Calculated properties

Q: What does HSE06+D3(BJ) give for Hg4Se3S (Cm)?
A: The computed band gap is 1.86 eV.

Q: What does DFT-r2SCAN give for hexagonal TaC (No. 194) (started as NiAs type)?
A: The computed band gap is 0.00 eV.